First-principles data

The (10-14) surface of LiAlTi2O6 (space group R3) was studied in r2SCAN, where its surface energy equals 1.25 J/m2.